When orthorhombic ordered Hf₀.₂₅Ti₀.₇₅Si (Pmn2₁) (Pmn21 atomic arrangement with 20% mixed pairs) is calculated with DFT (PBEsol), the N(E) within ~0.4 eV of E_F is 0.388 states/eV per atom. When hexagonal TaScSbP (P6̄m2) (uniaxial strain ε = +2.4% along [0001]) is calculated with DFT (PBEsol), the N(E) within ~0.4 eV of E_F is 0.437 states/eV per atom, the E_strained − E_unstrained is 3.688 meV/atom and the uniaxial stress σ (positive in tension) is 2.326 GPa.